Calculated properties

Q: What does rev-vdW-DF2 give for tetragonal MgGeO2 in P4mm, no. 99 (remark: without LO-TO splitting)?
A: The top zone-centre optical mode is 655 cm-1.

Task: estimate the PET-OMAD-S (machine-learned potential) result for tetragonal ZrAgZnC2 in I-4m2, no. 119 (-1.6% biaxial strain parallel to (001)) (remark: without LO-TO splitting).
Answer: top zone-centre optical mode 654 cm-1

Task: estimate the DFT (PBE) result for ZrTiN2 in P4/mmm (+1.5% uniaxial strain along [001]) (remark: without LO-TO splitting).
Answer: top zone-centre optical mode 556 cm-1

Task: estimate the PET-MAD-S 1.6+D3(BJ) (machine-learned potential) result for rhombohedral AsSbSeTe2 in R3m, no. 160 (remark: without LO-TO splitting).
Answer: top zone-centre optical mode 205 cm-1

Task: estimate the PET-OMAD-S (machine-learned potential) result for cubic SrB6 in Pm-3m, no. 221 (same cell size and shape as LaB6) (remark: without LO-TO splitting).
Answer: top zone-centre optical mode 1196 cm-1

Q: What does PET-OMat-S (machine-learned potential) give for monoclinic CoIrSi2 in P21, no. 4 (remark: without LO-TO splitting)?
A: The top zone-centre optical mode is 412 cm-1.

Task: estimate the MACE-MPA-0 (machine-learned potential) result for Li2NiAs2 in Cmcm (remark: without LO-TO splitting).
Answer: top zone-centre optical mode 278 cm-1

Q: What does DFT (PBE) give for rhombohedral Zr4S7Se in R3m, no. 160 (remark: without LO-TO splitting)?
A: The top zone-centre optical mode is 315 cm-1.